First-principles data

According to HSE06@PBE, tripotassium phosphide (K3P) (space group P63/mmc, No. 194) has a calculated electronic band gap of 0.9 eV. According to HSE06, Pt2Ni2Cu5Al (space group C2) has a calculated electronic band gap of 0.0 eV.